Computed values

Calculations on TaMoPt2Al4 (#47) with PET-OMAD-S (machine-learned potential) yield a lowest optical phonon frequency at Γ (imaginary shown as negative) of 86.24 1/cm.
With r2SCAN, we obtain for HfPdCu (#129) an a of 3.389 Å, a c-axis lattice parameter of 8.347 Å, a mass density of 12.07 g/cm3 and an average nearest-neighbor distance of 2.694 Å.
With r2SCAN+D3(BJ), we obtain for TiPtS2Se2 (P-3m1) an electronic DOS in a window of about ±0.2 eV centered on the Fermi energy of 0.138 states/eV per atom.
With LMBJ, we obtain for Al3PSb2 (#119) (-1% (110) biaxial strain) a computed energy band gap of 1.39 eV.